Calculated properties

Pt in Fm-3m, (243) surface, unreconstructed, vicinal to (111)
functional: r2SCAN+rVV10 on rescaled PBEsol geometries
remark: not checked against measurements
specific surface energy: 2.2 J/m2
measured: Pt (Fm-3m): mean surface energy 2.28 J/m² (solid at melting point)

free-standing (110) film of 10 cation layers cut from zinc blende (F-43m) GaN, indexed on a 4.5 × 4.5 × 4.5 Å cell, 2×2 cell, with 3 H2O taken up on each face per 57 Å² cell
functional: r2SCAN on r2SCAN+rVV10 geometries
remark: the same calculation in r2SCAN+rVV10 missed its lab check
specific surface energy (mean of both faces, relative to the crystal and free H2O at 0 K): 0.0 J/m2
reaction energy per H₂O taken up by the bare film (negative if exothermic): -2.465 eV

isolated slab of 6 cation layers cleaved from bulk rutile GeO₂ (P42/mnm) along the (100) plane, 2×2 cell, with 3 H2O taken up on each face per 51 Å² cell
functional: r2SCAN on r2SCAN+rVV10 geometries
remark: the same calculation in r2SCAN+rVV10 missed its lab check
specific surface energy (mean of both faces, relative to the crystal and free H2O at 0 K): 0.1 J/m2
reaction energy per H₂O taken up by the bare film (negative if exothermic): -1.140 eV

a free-standing (001) film of 6 cation layers cut from tetragonal (P42/nmc) HfO2, indexed on a 3.6 × 3.6 × 5.2 Å cell, at +3% biaxial strain, bare
functional: LDA on r2SCAN+rVV10 geometries
remark: not checked against measurements; it may have no barrier to the lower form; only metastable
specific surface energy (mean of both faces, relative to the equally strained crystal): 1.4 J/m2
total energy minus that of the strain-free bulk P21/c structure: 673.1 meV per cation
abs(E_vac(top face) − E_vac(bottom face)): 0.00 eV

freestanding (001)-oriented tetragonal Hf₀.₅Zr₀.₅O₂ (P42/nmc) thin film with a thickness of 6 cation layers, indexed on a 3.6 × 3.6 × 5.2 Å cell, Hf and Zr in alternate planes, with 2 × (O added as a peroxide) on each face per 26 Å² cell
functional: r2SCAN+rVV10
remark: not checked against measurements; it may have no barrier to the lower form; only metastable
specific surface energy (mean of both faces, relative to the crystal and free O2 at 0 K): 2.1 J/m2
formation energy relative to monoclinic P21/c bulk and gas-phase O₂ at 0 K: 647.0 meV per cation
E_rel with respect to the lowest minimum located for this film: 11 meV per cation
abs(E_vac(top face) − E_vac(bottom face)): 0.00 eV

cobalt (Co) in P6₃/mmc, (21̄1̄0) surface plane, unreconstructed, terrace ending in a close pair of planes, vicinal to (10-10), lowest-energy edge termination in PBEsol, whose least coordinated atom is Co with 7 neighbours
functional: r2SCAN+rVV10 on rescaled PBEsol geometries
remark: not checked against measurements
specific surface energy: 2.8 J/m2
measured: Co (Fm-3m): mean surface energy 2.282 J/m² (high temperature, near melting point)

free-standing 5-cation-layer (101̄0) slab of hexagonal P-3m1 La₂O₃, indexed on a 3.9 × 3.9 × 6.1 Å cell, bare
functional: PBEsol on r2SCAN+rVV10 geometries
remark: not checked against measurements
specific surface energy (mean of both faces): 1.4 J/m2
relative energy vs. bulk hexagonal P-3m1 phase: 414.1 meV per cation
abs(E_vac(top face) − E_vac(bottom face)): 0.03 eV

a free-standing (001) film of 6 cation layers cut from brookite (Pbca) TiO2, indexed on a 9.2 × 5.4 × 5.1 Å cell, with 1 × (3 O replaced by 2 N) on each face per 50 Å² cell
functional: LDA on r2SCAN+rVV10 geometries
remark: not checked against measurements
specific surface energy (mean of both faces, relative to the crystal and free NH3 and H2O at 0 K): 2.7 J/m2
reaction energy per 3 O replaced by 2 N in the bare film, consuming NH₃ and releasing H₂O (negative if favorable): 4.198 eV
abs(E_vac(top face) − E_vac(bottom face)): 0.00 eV

a free-standing (100) film of 6 cation layers cut from antipolar orthorhombic (Pbca) ZrO2, indexed on a 10.1 × 5.3 × 5.1 Å cell, at -1.5% biaxial strain, bare
functional: r2SCAN on r2SCAN+rVV10 geometries
remark: not checked against measurements; it may have no barrier to the lower form; only metastable
specific surface energy (mean of both faces, relative to the equally strained crystal): 2.0 J/m2
total energy minus that of the strain-free bulk P21/c structure: 592.9 meV per cation
abs(E_vac(top face) − E_vac(bottom face)): 0.00 eV

unsupported orthorhombic SnO₂(001) film (α-PbO₂ type, Pbcn, 10 cation layers), indexed on a 4.7 × 5.7 × 5.2 Å cell, bare
functional: r2SCAN on r2SCAN+rVV10 geometries
remark: not checked against measurements
specific surface energy (mean of both faces): 1.7 J/m2
relative energy with respect to the bulk rutile phase (P42/mnm): 330.9 meV per cation
energy of the bulk counterpart above bulk rutile (P42/mnm): 50.4 meV per cation
abs(E_vac(top face) − E_vac(bottom face)): 0.00 eV